DFT results

* wurtzite Al0.67Sc0.33N(0001) film sandwiched between two Mo(110) electrodes under short-circuit boundary conditions, 8 cation planes thick, ordered alloy with zigzag chains of the rarer cation, bcc Mo strained to fit the film, abrupt single-domain model, with 1 N removed and 1 O added for each outermost cation at its top interface, polarized away from the top interface, at the interface that the polarization points away from: r2SCAN+rVV10 (remark: not checked against measurements) areal density of contacts from the film's O to the electrode's Mo 4.8 per nm², shortest length of contacts from the film's O to the electrode's Mo 2.35 Å, mean length of contacts from the film's O to the electrode's Mo 2.50 Å, areal density of contacts from the film's Sc to the electrode's Mo 18.1 per nm², shortest length of contacts from the film's Sc to the electrode's Mo 2.69 Å, mean length of contacts from the film's Sc to the electrode's Mo 3.43 Å